Calculated properties

With PBEsol ΔSCF on r2SCAN+rVV10 geometries, we obtain for an N atom (in a molecule with no bond to the surface; bonded to 2 C and Zr; accepting an H bond from N; one of 4 alike) of intact adsorbed Zr(NMe2)4 on β-Si3N4 (0001) facet functionalized with NH2 at 6.0/nm² and NH at 6.0/nm² (adsorbate coverage of 0.67 per nm²) (remark: its lab check passed, but had no case like this) a core-level N 1s binding energy (from the vacuum level of the adsorbate-free surface, calibrated to one measured line) of 402.30 eV and a core-level N 1s binding-energy shift (relative to the substrate's own line) of 1.75 eV.
Calculations on an N atom (in C5H16NSi, which has no bond to the surface; bonded to H, 2 C and Si; donating an H bond to S) of reacted SiMe3(NMe2) (turned into C5H16NSi (with H from the slab, with no bond to the surface)) on zinc-blende ZnS(110) with one H2S per top-layer Zn, one third dissociated to SH + H (adsorbate coverage of 0.82 per nm²) with PBEsol ΔSCF on r2SCAN+rVV10 geometries (remark: its lab check passed, but had no case like this; the surface is metastable, as it has a lower form; other products may be lower) yield a core-level N 1s binding energy (from the vacuum level of the adsorbate-free surface, calibrated to one measured line) of 406.31 eV.
With PBEsol ΔSCF on r2SCAN+rVV10 geometries, we obtain for an N atom (in C8H26N4Sn; bonded to 2 C and Sn; accepting an H bond from O) of reacted Sn(NMe2)4 (turned into C8H26N4Sn (with H2 from the slab, on Ge)) on Si0.5Ge0.5(100), with OH on each dimer's Si and H on its Ge, on alternate sides of the row (coverage 0.82 per nm²) (remark: its lab check passed, but had no case like this; one random arrangement of the alloy; other products may be lower) a core-level N 1s binding energy (from the vacuum level of the adsorbate-free surface, calibrated to one measured line) of 403.04 eV.
Calculations on an N atom (in C3H8N; bonded to 2 C, and to 2 Mo of the surface) of reacted Hf(NEtMe)4 (split into C9H24HfN3 (on Mo and O) and C3H8N (on Mo)) on Mo(110), with half a layer of O in threefold hollows (2×1) (coverage 0.55 per nm²) with RPBE ΔSCF on r2SCAN+rVV10 geometries (remark: its lab check passed, but had no case like this; other products may be lower) yield a core-level N 1s binding energy (from the Fermi level, calibrated to one measured line) of 398.16 eV.
With PBEsol ΔSCF on r2SCAN+rVV10 geometries, we obtain for an N atom (in C6H18N3Ti; bonded to 2 C and Ti; one of 2 alike) of the adsorbed product of the step Ti(NMe2)4 → Ti(NMe2)3* + NMe2* on W(110), with half a layer of O in threefold hollows (2×1) (coverage 0.88 per nm²) (remark: its lab check passed, but had no case like this; the product may have lower forms) a core-level N 1s binding energy (from the Fermi level, calibrated to one measured line) of 398.02 eV.
With HSE06 ΔSCF on r2SCAN+rVV10 geometries, we obtain for an N atom (in C6H19N3OTa; bonded to 2 C and Ta; accepting an H bond from O; one of 2 alike) of the adsorbed product of the step O-Ta(NMe2)4* + H2O → O-Ta(NMe2)3(OH)* + HNMe2 (earlier: Ta(NMe2)5 binds at O-H and loses NMe2 as HNMe2) on hydroxylated (0001) surface of hexagonal La2O3 with 10.0 OH groups per nm² (adsorbate coverage of 0.83 per nm²) (remark: its lab check passed, but had no case like this; one of several forms of this termination; the surface is metastable, as it has a lower form; the product may have lower forms; a little less sure, as it converged slowly) a core-level N 1s binding energy (from the vacuum level of the adsorbate-free surface, calibrated to one measured line) of 401.42 eV.
With PBEsol ΔSCF on r2SCAN+rVV10 geometries, we obtain for an N atom (bonded to 2 H and C, and to Ti of the surface) of intact adsorbed BuNH2 on hydroxyl-covered anatase TiO2(001) with a terminal OH density of 4.7 × 10¹⁴ cm⁻² (adsorbate coverage of 0.78 per nm²) (remark: the real surface's full reconstruction is left out; at best metastable, as a reacted form is lower) a core-level N 1s binding energy (from the vacuum level of the adsorbate-free surface, calibrated to one measured line) of 405.28 eV.
Calculations on an N atom (bonded to 2 H and C, and to Al of the surface) of intact adsorbed MeNH2 on pristine α-Al2O3(0001) (adsorbate coverage of 0.73 per nm²) with PBEsol ΔSCF on r2SCAN+rVV10 geometries yield a core-level N 1s binding energy (from the vacuum level of the adsorbate-free surface, calibrated to one measured line) of 406.77 eV.
Calculations on an N atom (bonded to 2 C and Sn; one of 2 alike) of intact adsorbed Sn(NMe2)4 on bare monoclinic HfO2(-111) (coverage 0.76 per nm²) with HSE06 ΔSCF on r2SCAN+rVV10 geometries (remark: its lab check passed, but had no case like this) yield a core-level N 1s binding energy (from the vacuum level of the adsorbate-free surface, calibrated to one measured line) of 402.47 eV.
With r2SCAN ΔSCF on r2SCAN+rVV10 geometries, we obtain for an N atom (in C6H18N3Ta; bonded to 2 C and Ta; one of 3 alike) of the adsorbed product of the step O-H* + O-Ta(NMe2)4* → (O)2Ta(NMe2)3* + HNMe2 (earlier: Ta(NMe2)5 binds at O-H and loses NMe2 as HNMe2) on amorphous Ta2O5 with a surface OH density of 4.7 nm⁻² (adsorbate coverage of 0.79 per nm²) (remark: its lab check passed, but had no case like this; one small patch, and a learned potential made the glass; the surface is metastable, as it has a lower form; the product may have lower forms) a core-level N 1s binding energy (from the vacuum level of the adsorbate-free surface, calibrated to one measured line) of 403.63 eV.
With PBEsol ΔSCF on r2SCAN+rVV10 geometries, we obtain for an N atom (in C5H14NOSn; bonded to 2 C and Sn, and to Ga of the surface) of the adsorbed product of the step O-Sn(iPr)(NMe2)2* + H2O → O-Sn(iPr)(NMe2)(OH)* + HNMe2 (earlier: Sn(iPr)(NMe2)3 binds at O-H and loses NMe2 as HNMe2) on amorphous InGaZnO4 with a surface OH density of 6.9 nm⁻² (adsorbate coverage of 0.86 per nm²) (remark: its lab check passed, but had no case like this; one small patch, and a learned potential made the glass; the surface is metastable, as it has a lower form; the product may have lower forms) a core-level N 1s binding energy (from the vacuum level of the adsorbate-free surface, calibrated to one measured line) of 403.84 eV.
With r2SCAN ΔSCF on r2SCAN+rVV10 geometries, we obtain for a surface N atom (bonded to 4 Ta, and to Al of the adsorbate; 0.2 Å above the adsorbate-free surface's top heavy atom) beside intact adsorbed AlMe2Cl on clean c-TaN(100) with a distorted structure (adsorbate coverage of 0.65 per nm²) (remark: its lab check passed, but had no case like this; the thin slab distorts; the surface is metastable, as it has a lower form; the slab is probably too thin, so it may be 0.4 eV off) a core-level N 1s binding energy (from the Fermi level, calibrated to one measured line) of 397.78 eV, a core-level N 1s binding-energy shift (relative to the substrate's own line) of -0.65 eV, an initial-state part of the N 1s shift (relative to the substrate's own line) of -0.86 eV and a final-state (screening) part of the N 1s shift (relative to the substrate's own line) of 0.21 eV.
With r2SCAN ΔSCF on r2SCAN+rVV10 geometries, we obtain for an N atom (in C9H17N2O3Ti; bonded to 2 C and Ti; one of 2 alike) of the adsorbed product of the step O-Ti(C5H5)(NMe2)2* + O3 → O-Ti(NMe2)2(C5H5O3)* (earlier: TiCp(NMe2)3 binds at O-H and loses NMe2 as HNMe2) on silanol-terminated SiO2 (α-cristobalite, (101) face) with 4.9 single ≡Si–OH sites per nm² (adsorbate coverage of 0.61 per nm²) (remark: its lab check passed, but had no case like this; the product may have lower forms) a core-level N 1s binding energy (from the vacuum level of the adsorbate-free surface, calibrated to one measured line) of 403.75 eV.
With r2SCAN ΔSCF on HSE06 geometries, we obtain for an added N atom (bonded to 1 N at 1.56 Å, 1 Al at 1.84 Å and 1 In at 2.09 Å; 0.2 Å into the amorphous Al2O3 from the interface) at an O vacancy with 2 N in place of 2 O beside it (charge +2; 0.6 Å into the amorphous Al2O3 from the interface) in a stack of bilayer of a-Al2O3 on top of a-InGaZnO4 (remark: atoms' shifts narrowly missed their lab check; one small model of the interface; includes a wider rearrangement of the stack; an unsure alignment; atoms move off their sites) a core-level N 1s binding energy (on a scale that puts the mean O 1s line of the amorphous Al2O3 at 531 eV, calibrated to one measured line of each element) of 397.82 eV.
With PBEsol ΔSCF on r2SCAN+rVV10 geometries, we obtain for an N atom (bonded to 2 C and Si, and to Pt of the surface; one of 2 alike) of intact adsorbed SiMe2(NMe2)2 on clean Pt(111) surface (adsorbate coverage of 0.94 per nm²) (remark: its lab check passed, but had no case like this) a core-level N 1s binding energy (from the Fermi level, calibrated to one measured line) of 399.46 eV.
Calculations on an N atom (bonded to H and 2 C, and to Ru of the surface) of intact adsorbed HNEt2 on clean Ru(0001) surface (adsorbate coverage of 0.99 per nm²) with RPBE ΔSCF on r2SCAN+rVV10 geometries (remark: its lab check passed, but had no case like this) yield a core-level N 1s binding energy (from the Fermi level, calibrated to one measured line) of 399.64 eV.
With r2SCAN ΔSCF on r2SCAN+rVV10 geometries, we obtain for an N atom (bonded to 2 C and Hf, and to Cu of the surface; one of 2 alike) of intact adsorbed HfCp(NMe2)3 on bare Cu2O(111) (coverage 0.81 per nm²) (remark: its lab check passed, but had no case like this; another termination may be more stable; the surface is metastable, as it has a lower form; partly dissociated, with a bond stretched by over 18%) a core-level N 1s binding energy (from the vacuum level of the adsorbate-free surface, calibrated to one measured line) of 403.22 eV.
With PBEsol ΔSCF on r2SCAN+rVV10 geometries, we obtain for an N atom (in H3N2; bonded to 2 H and N, and to Zn of the surface) of the adsorbed product of the step N2H4 → NHNH2* + H* (N2H4 dissociates at a bond to H) on bare wurtzite ZnO(10-10) (coverage 0.75 per nm²) (remark: the product may have lower forms) a core-level N 1s binding energy (from the vacuum level of the adsorbate-free surface, calibrated to one measured line) of 405.56 eV.
With HSE06 ΔSCF on r2SCAN+rVV10 geometries, we obtain for a surface N atom (bonded to 3 H and Al; donating 2 H bonds to Cl, donating an H bond to N; 0.1 Å above the adsorbate-free surface's top heavy atom) beside the adsorbed product of the step N-H* + TiCl4 → N-TiCl3* + HCl on AlN(10-10) with one NH2 on each surface Al atom and one H on each surface N atom (adsorbate coverage of 1.08 per nm²) (remark: its lab check passed, but had no case like this; the product may have lower forms) a core-level N 1s binding energy (from the vacuum level of the adsorbate-free surface, calibrated to one measured line) of 404.14 eV and a core-level N 1s binding-energy shift (relative to the substrate's own line) of 3.20 eV.
With HSE06 ΔSCF, we obtain for an added N atom (bonded to 3 Si at 1.70 to 1.93 Å; 0.6 Å into the Si from the interface) at a regular Si-Si bond with added N (charge -1; 1.0 Å into the Si from the interface) in a stack of nitrided SiO2/Si(001) (remark: atoms' shifts narrowly missed their lab check; one small model of the interface) a core-level N 1s binding energy (from the valence band maximum of Si, calibrated to one measured line) of 395.56 eV.